Calculated properties

compound	system	method	remark	result
wurtzite AlN with Y on 16.7% of the cation sites	(0001) film at -1% biaxial strain, one quasi-random Al40Y8N48 cell	r²SCAN+rVV10	-	effective CN of Al 4.0; mean bond length at Al sites 1.899 angstrom; effective CN of Y 4.0; mean bond length at Y sites 2.198 angstrom; effective CN of N 3.7; mean bond length at N sites 1.915 angstrom
the reaction Ti(C2H4)(CH3)Cl2* → Ti(CH3)Cl2* + C2H4* on Al-terminated γ-TiAl(110)	-	harmonic transition-state theory on rev-vdW-DF2	this method missed its lab check on barriers	200 °C forward rate constant, log10(k/s⁻¹) 6.8; 300 °C forward rate constant, log10(k/s⁻¹) 7.9; 400 °C forward rate constant, log10(k/s⁻¹) 8.7; log10 of the site-normalized backward rate constant in s⁻¹ at unit coverages, 300 °C 11.8